Calculated properties

[PET-OMat-S (machine-learned potential)] Mn2ZnC [R-3m, No. 166]: C44 = 60.77 GPa, Poisson's ratio ν_H in the Hill approximation = 0.300, polycrystalline longitudinal sound velocity = 5.938 km s⁻¹, transverse elastic wave velocity in the polycrystal = 3.176 km s⁻¹, Debye temperature Θ_D from the average sound velocity = 471.9 K